adsorbed Mo(CO)6 on hydroxylated bixbyite-type Y2O3(111), 3.1 bridging OH/nm² (0.52 intact molecules per nm²) was studied in r2SCAN+rVV10 (remark: a bond of the surface opens), where its length of the shortest adsorbate-to-surface O-Y bond equals 2.35 angstrom, its length of the shortest adsorbate-to-surface C-O bond equals 1.26 angstrom, its maximum adsorption-induced Mo–C bond length change equals 0.210 angstrom and its maximum adsorption-induced C–O bond length change equals 0.207 angstrom.